Calculated properties

Q: What does RPBE//rev-vdW-DF2 give for H transfer to the surface, AlH₃(N(CH₃)₃)* → AlH₂(N(CH₃)₃)* + H*, on Mo(110) (remark: this method puts whole depositions too far uphill)?
A: The ΔEr (each adsorbed species calculated separately) is -0.16 eV.

Q: What does rev-vdW-DF2//r²SCAN+rVV10 give for EtNH2 adsorbed on Si(100)-(2×1), with one Cl on each dimer atom (non-dissociative adsorption, θ = 0.85 nm⁻²) (remark: not checked against measurements)?
A: The adsorption energy E_ads (negative = exothermic) is -0.46 eV.